* gaseous CF3CHFCHF2, name: 1,1,1,2,3,3-hexafluoropropane: G0W0@ωB97X-D3(BJ)//ωB97X-D3(BJ) (remark: not checked against measurements) binding energy of the occupied level numbered 16 from the HOMO, degenerate sets counted once 38.5 eV, binding energy of the occupied level numbered 17 from the HOMO, degenerate sets counted once 39.1 eV, binding energy of the occupied level numbered 18 from the HOMO, degenerate sets counted once 39.9 eV